DFT (r2SCAN) gives a Zn dopant on an Al site (Zn_Al) (8-fold site) in rhombohedral HfNi4Al3 intermetallic (space group R-3m, #166) (1-in-12 replacement) a near-Fermi-level density of states (DOS, window half-width ≈ 0.4 eV) of 0.509 states/eV per atom.
DFT (LDA) gives a neutral Pt monovacancy (V_Pt) (11-fold site) in monoclinic Pt4Sn intermetallic (space group C2/c, #15) (30-atom simulation cell) a near-Fermi-level density of states (DOS, window half-width ≈ 0.4 eV) of 0.625 states/eV per atom.
DFT (PBEsol) predicts that a Eu dopant on a Sr site (Eu_Sr) in tetragonal SrCu4Sn2 intermetallic (space group I4/mcm, #140) (1-in-4 replacement) has a near-Fermi-level density of states (DOS, window half-width ≈ 0.4 eV) of 0.510 states/eV per atom, a spin polarisation in the vicinity of the Fermi level of 43.20 %, a cell spin magnetic moment of 6.949 Bohr magnetons and a largest local magnetic moment (spin contribution) of 6.815 Bohr magnetons.
hybrid DFT (HSE06) gives monoclinic magnesium boride (Mg2B) (space group C2/m, #12) a near-Fermi-level density of states (DOS, window half-width ≈ 0.4 eV) of 0.252 states/eV per atom.
DFT (r2SCAN) gives neutral antisite Pt on the Al sublattice (Pt_Al) in hexagonal LaPt2Al3 intermetallic (space group P6/mmm, #191) (36-atom simulation cell) a near-Fermi-level density of states (DOS, window half-width ≈ 0.4 eV) of 0.505 states/eV per atom.
r2SCAN+D3(BJ) predicts that a neutral Pt monovacancy (V_Pt) (site 2 of 3) in rhombohedral Th3Pt4 intermetallic (space group R-3, #148) (28-atom simulation cell) has a near-Fermi-level density of states (DOS, window half-width ≈ 0.4 eV) of 0.626 states/eV per atom.
HISS+SOC gives a neutral C monovacancy (V_C) (next to 1 Cr and 5 Nb) in tetragonal niobium tungsten chromium carbide (Nb2WCrC2) (space group P4mm, #99) (24-atom simulation cell) a near-Fermi-level density of states (DOS, window half-width ≈ 0.4 eV) of 0.340 states/eV per atom.
BEEF-vdW gives a Ni dopant on a Co site (Ni_Co) (site 4 of 5) in hexagonal IrCo9 intermetallic (space group P-6m2, #187) (doped with 11.1% nickel) a near-Fermi-level density of states (DOS, window half-width ≈ 0.4 eV) of 1.028 states/eV per atom, a spin polarisation in the vicinity of the Fermi level of -47.04 %, a cell spin magnetic moment of 13.94 Bohr magnetons and a largest local magnetic moment (spin contribution) of 1.675 Bohr magnetons.
DFT (PBEsol) gives Ge substituting for As (next to 1 Ga and 3 In) in In5GaN4As2 (space group P1) (1 in 4) a near-Fermi-level density of states (DOS, window half-width ≈ 0.4 eV) of 0.090 states/eV per atom.
DFT (PBEsol) gives alpha-elemental chromium a near-Fermi-level density of states (DOS, window half-width ≈ 0.4 eV) of 0.783 states/eV per atom.
DFT (r2SCAN) gives a Zn dopant on an Al site (Zn_Al) (site 4 of 5) in trigonal Ti4CuAl5 intermetallic (space group P3m1, #156) (1-in-20 replacement) a near-Fermi-level density of states (DOS, window half-width ≈ 0.4 eV) of 0.713 states/eV per atom.
BLYP gives a Lu dopant on an Y site (Lu_Y) (next to 2 Al, 10 Y and 1 Zn) in triclinic Y8ZnAl2 intermetallic (space group P-1, #2) (1-in-24 replacement) a near-Fermi-level density of states (DOS, window half-width ≈ 0.4 eV) of 1.116 states/eV per atom.
DFT (PBEsol) predicts that C14 Mg2Lu (space group P63/mmc) has a near-Fermi-level density of states (DOS, window half-width ≈ 0.4 eV) of 0.940 states/eV per atom, a Hill-averaged shear modulus GH of 27.05 GPa, a VRH-averaged elastic modulus E of 67.98 GPa, a c11 of 86.18 GPa, a c12 of 29.02 GPa and a c13 of 24.49 GPa.
DFT (r2SCAN) predicts that a W dopant on a Ti site (W_Ti) (13-fold site) in hexagonal Ti6FeIn2 intermetallic (space group P-62m, #189) (1-in-18 replacement) has a near-Fermi-level density of states (DOS, window half-width ≈ 0.4 eV) of 1.031 states/eV per atom.
DFT (r2SCAN) predicts that a Sc dopant on a Cu site (Sc_Cu) in cubic PtCu3 intermetallic (space group Pm-3m, #221) (1-in-24 replacement) has a near-Fermi-level density of states (DOS, window half-width ≈ 0.4 eV) of 0.332 states/eV per atom.
r2SCAN+D3(BJ)-ATM predicts that neutral antisite Nb on the Ir sublattice (Nb_Ir) in orthorhombic Nb8Ir intermetallic (space group Fmmm, #69) (36-atom simulation cell) has a near-Fermi-level density of states (DOS, window half-width ≈ 0.4 eV) of 0.958 states/eV per atom.
r2SCAN+D3(BJ)+SOC gives neutral antisite Zn on the As sublattice (Zn_As) in tetragonal platinum zinc arsenide (Pt5ZnAs) (space group P4/mmm, #123) (28-atom simulation cell) a near-Fermi-level density of states (DOS, window half-width ≈ 0.4 eV) of 0.594 states/eV per atom.
hybrid DFT (HSE06) gives Pt substituting for Ir in IrO2 (space group P42/mnm) (1 in 8) a near-Fermi-level density of states (DOS, window half-width ≈ 0.4 eV) of 0.346 states/eV per atom.
vdW-DF-C09 gives a Te dopant on a P site (Te_P) in NiAs-type aluminum monophosphide (space group P63/mmc, #194) (1-in-18 replacement) a near-Fermi-level density of states (DOS, window half-width ≈ 0.4 eV) of 0.103 states/eV per atom.
optB88-vdW gives neutral antisite Hf on the Ti sublattice (Hf_Ti) in trigonal ordered Hf0.25Zr0.5Ti0.25N (space group P3m1, #156) (32-atom simulation cell) a near-Fermi-level density of states (DOS, window half-width ≈ 0.4 eV) of 0.290 states/eV per atom.
vdW-DF-C09 gives a Cu dopant on a Pd site (Cu_Pd) in hexagonal BaPd2Al3 intermetallic (space group P6/mmm, #191) (1-in-12 replacement) a near-Fermi-level density of states (DOS, window half-width ≈ 0.4 eV) of 0.590 states/eV per atom.
optB88-vdW predicts that an As dopant on a S site (As_S) (site 3 of 4) in hexagonal niobium(IV) sulfide (space group P-6m2, #187) (1-in-24 replacement) has a near-Fermi-level density of states (DOS, window half-width ≈ 0.4 eV) of 0.724 states/eV per atom.
hybrid DFT (HSE06) predicts that neutral O in an interstitial position (O_i) in rhombohedral MgAu4CuAl2 intermetallic (space group R-3m, #166) (32-atom simulation cell) has a near-Fermi-level density of states (DOS, window half-width ≈ 0.4 eV) of 0.223 states/eV per atom.
AM05 predicts that 211 MAX phase Ta2AlC has a near-Fermi-level density of states (DOS, window half-width ≈ 0.4 eV) of 0.312 states/eV per atom.
DFT (PBEsol) gives Pb substituting for Ge in Cu2GeS3 (space group Imm2) (1 in 5) a near-Fermi-level density of states (DOS, window half-width ≈ 0.4 eV) of 0.260 states/eV per atom.
DFT (r2SCAN) gives neutral N in an interstitial position (N_i) in vanadium aluminium carbide MAX phase (space group P63/mmc, #194) (32-atom simulation cell) a near-Fermi-level density of states (DOS, window half-width ≈ 0.4 eV) of 0.536 states/eV per atom.
vdW-DF2 gives I substituting for Se in AgCu8Se6 (space group R-3) (1 in 12) a near-Fermi-level density of states (DOS, window half-width ≈ 0.4 eV) of 0.511 states/eV per atom.
DFT (PBEsol) gives a Ge dopant on a Sn site (Ge_Sn) in tetragonal palladium tin phosphide (Pd5SnP) (space group P4/mmm, #123) (1-in-4 replacement) a near-Fermi-level density of states (DOS, window half-width ≈ 0.4 eV) of 0.404 states/eV per atom.
rVV10 gives a vanadium dopant on a Nb site in orthorhombic niobium nickel silicide (Nb2NiSi2) (space group Immm, #71) (doped with 25% vanadium) a near-Fermi-level density of states (DOS, window half-width ≈ 0.4 eV) of 0.443 states/eV per atom.
TM predicts that a La dopant on an Y site (La_Y) in tetragonal calcium yttrium palladium silicide (CaYPd5Si2) (space group P4/mmm, #123) (1-in-4 replacement) has a near-Fermi-level density of states (DOS, window half-width ≈ 0.4 eV) of 0.480 states/eV per atom.
DFT (r2SCAN) predicts that a Nb dopant on a Ti site (Nb_Ti) (next to 1 Pd and 13 Ti) in tetragonal Ti4Pd intermetallic (space group I4/mmm, #139) (1-in-20 replacement) has a near-Fermi-level density of states (DOS, window half-width ≈ 0.4 eV) of 1.123 states/eV per atom.
r2SCAN+SOC gives Bi substituting for Sn in ZrRhSn (space group P-62c) (1 in 12) a near-Fermi-level density of states (DOS, window half-width ≈ 0.4 eV) of 0.357 states/eV per atom.